DFT results

compound & system & theory & remark & result \\
\hline
amorphous multicomponent oxide with In, Ga and Zn cations in a mole ratio of 3:1:1 & In atom (bonded to 5 O at 2.08 to 2.16 Å), defect-free, quenched sample 8 & r²SCAN & such values missed their lab check, which had only other elements; a learned potential made the glass & quadrupole coupling C_Q of ¹¹⁵In 208 MHz; field-gradient asymmetry η 0.50 \\
bare SnO$_2$(110) in the rutile structure & ordered monolayer of the sulfonic acid C4H10O3S (R-SO3H → RSO3* + H*, R = butyl, H* on a surface anion), 4.66 molecules per nm², 2 per cell & rev-vdW-DF2 & this kind of calculation missed its lab check; sensitive to the slab's thickness; such tilts were far too large; not every molecule is bonded to the surface & mean tilt of the tails from the surface normal 25 degrees \\
Si–Si bond cleavage in the silicon cluster model SiH$_3$-SiH$_3$ by HF in water & no further explicit waters, etchant at 1 mol/L, direct path with no adduct & PBE0-D3(BJ)/SMD//B3LYP-D4 & this method missed its lab check; the change with temperature is unreliable & log10 of the Eyring rate per bond in s⁻¹ (80 °C, 1 mol/L of etchant) -15.2 \\
gold in place of an titanium atom in amorphous TiN & mean over sites & RPBE on r2SCAN geometries & not checked against measurements; a learned potential made the glass; some hops differ from the host atom's; other atoms move most in some hops; some hops don't start from their lowest state; only 2 sites gave a value; sites were chosen for an easy hop of the host's atom & activation energy of the vacancy hop relative to Ti's own (barrier difference less binding) -1.21 eV \\